formula  space group  case  theory  remark  initial-state contribution to the Ce 3d XPS binding-energy shift from the pristine crystal, averaged over 7 atoms 3.8 Å from the defect centre [eV]
ceria (CeO₂)  Fm3̄m  Sc-on-Ce substitution, charge -1  r2SCAN meta-GGA  such values missed their lab check, which had only other elements  -0.17